Computed values

At the harmonic transition-state theory on optB88-vdW//rev-vdW-DF2 level, Ru(PF$_3$)$_2$* → Ru(PF$_3$)* + PF$_3$* on Ru(0001) (remark: the same calculation in rev-vdW-DF2 missed its lab check on barriers; a bond is so stretched that an adsorbate may be little more than its pieces; a ligand is bound by another atom than usual; an earlier saddle may be higher) shows a base-10 logarithm of the per-site reverse rate constant in s⁻¹ at 300 °C and unit coverages of 4.5.

According to harmonic transition-state theory on RPBE//rev-vdW-DF2, the reaction SiBrCH3* → SiCH3* + Br* on Mo(110) (remark: no saddle, as the path falls straight to the products; a reactant or product has no intact minimum) has a base-10 logarithm of the per-site reverse rate constant in s⁻¹ at 300 °C and unit coverages of -3.8.

At the harmonic transition-state theory on rev-vdW-DF2 level, CN_ad → C$_{ad}$ + N_ad on Al/Sc-terminated Al$_3$Sc(111) (remark: this method missed its lab check on barriers; an adsorbed atom has sunk below the surface) shows a base-10 logarithm of the per-site reverse rate constant in s⁻¹ at 300 °C and unit coverages of -0.3.

At the harmonic transition-state theory on optB88-vdW//rev-vdW-DF2 level, SiI$_2$CH$_3$(ads) → CH$_3$(ads) + SiI$_2$(ads) on C49-TiSi$_2$(021) (Si termination, a < c < b) (remark: the same calculation in rev-vdW-DF2 missed its lab check on barriers; an adsorbate has partly split; further bonds break past the saddle) shows a base-10 logarithm of the per-site reverse rate constant in s⁻¹ at 300 °C and unit coverages of -3.6.

According to harmonic transition-state theory on RPBE//rev-vdW-DF2, HCO(ads) → CH(ads) + O(ads) on Rh(111) at a CHC precoverage of 4.0 nm⁻² (in-plane cell area 1.01 nm²) (remark: the surface itself rearranges; counts from the reactant's rearranged layer) has a base-10 logarithm of the per-site reverse rate constant in s⁻¹ at 300 °C and unit coverages of -3.3.

At the harmonic transition-state theory on RPBE//rev-vdW-DF2 level, the reaction of adsorbed TiI₄ with adsorbed AlH₃ to give adsorbed AlH₃I and adsorbed TiI₃ on Al-terminated γ-TiAl(110) (remark: a bond is so stretched that an adsorbate may be little more than its pieces; may include the slab's own magnetism; only an estimate, as no saddle converged; further bonds break past the saddle) shows a base-10 logarithm of the per-site reverse rate constant in s⁻¹ at 300 °C and unit coverages of -1.8.

According to harmonic transition-state theory on rev-vdW-DF2, bond cleavage in MoO$_2$(NH$_2$)Cl* yielding MoO$_2$(NH)Cl* and H* on the Mo/N-terminated (001) facet of β-phase Mo$_2$N (remark: this method missed its lab check on barriers; the program warned about an electronic state) has a base-10 logarithm of the per-site reverse rate constant in s⁻¹ at 300 °C and unit coverages of 3.2.

At the harmonic transition-state theory on r2SCAN+rVV10//rev-vdW-DF2 level, the reaction CoH(PF2)(PF3)* → CoH(PF2)* + PF3* on Al/Co-terminated CoAl(110) (remark: the same calculation in rev-vdW-DF2 missed its lab check on barriers; the energy of spin polarization is rev-vdW-DF2's; an earlier saddle may be higher; the slab's lower magnetic state isn't used) shows a base-10 logarithm of the per-site reverse rate constant in s⁻¹ at 300 °C and unit coverages of 5.5.

According to harmonic transition-state theory on r2SCAN+rVV10//rev-vdW-DF2, the MoSi$_2$(10$\bar{1}$1) surface reaction MoCl$_3$* → MoCl$_2$* + Cl* (hexagonal crystal structure, Si-terminated slab) (remark: the same calculation in rev-vdW-DF2 missed its lab check on barriers; a bond is so stretched that an adsorbate may be little more than its pieces; no saddle, as the path falls straight to the products) has a base-10 logarithm of the per-site reverse rate constant in s⁻¹ at 300 °C and unit coverages of 2.4.

At the harmonic transition-state theory on RPBE//rev-vdW-DF2 level, the H-transfer step from adsorbed Si$_2$H$_6$ to the Cu(111) surface, Si$_2$H$_6$* → SiH$_3$SiH$_2$* + H* (remark: it probably has a faster way to split) shows a base-10 logarithm of the per-site reverse rate constant in s⁻¹ at 300 °C and unit coverages of 11.8 and a log10 of the reaction probability per incident gas molecule at 300 °C of -4.8.

According to harmonic transition-state theory on rev-vdW-DF2, NiF$_2$_ad → NiF_ad + F_ad on δ-Ni$_2$Si (100) (Ni-terminated, axes b < a < c) (remark: this method missed its lab check on barriers; no saddle, as the path falls straight to the products) has a base-10 logarithm of the per-site reverse rate constant in s⁻¹ at 300 °C and unit coverages of 6.6.

At the harmonic transition-state theory on rev-vdW-DF2 level, the reaction Al(CH3CH(CH2)CH3)2* + TiCpCl3* → Al(CH3CH(CH2)CH3)2Cl* + TiCpCl2* on Al-terminated Al3Ti(110) (remark: this method missed its lab check on barriers; the program warned about an electronic state) shows a base-10 logarithm of the per-site reverse rate constant in s⁻¹ at 300 °C and unit coverages of 5.2.

According to harmonic transition-state theory on optB88-vdW//rev-vdW-DF2, SiH$_3$SiH$_2$SiH$_2$(a) → SiH$_2$SiH$_2$(a) + SiH$_3$(a) at the Si-terminated NbSi$_2$(10$\bar{1}$2) surface (remark: the same calculation in rev-vdW-DF2 missed its lab check on barriers; an adsorbate has partly split) has a base-10 logarithm of the per-site reverse rate constant in s⁻¹ at 300 °C and unit coverages of 2.6.

According to harmonic transition-state theory on rev-vdW-DF2, the reaction IrHCl2* + H* → IrCl2* + H2* on Ir(111) (remark: this method missed its lab check on barriers; a bond is so stretched that an adsorbate may be little more than its pieces; only an estimate, as no saddle converged) has a base-10 logarithm of the per-site reverse rate constant in s⁻¹ at 300 °C and unit coverages of 8.5.